{"formula": "Ti", "sg": "P63/mmc", "case": "dissolved Ru", "xc": "r²SCAN", "remark": "this method missed its lab check on differences between solutes; this route is in doubt", "equilibrium vacancy-mechanism diffusion activation energy Q, measured from its lowest-energy site [eV]": 2.80}
{"formula": "adsorbed CHCCCHCO on Ir(100)", "xc": "optB88-vdW//rev-vdW-DF2", "remark": "the same calculation in rev-vdW-DF2 missed its lab check", "formation energy (gas-phase references: CH4, H2O, H2) [eV]": 5.53}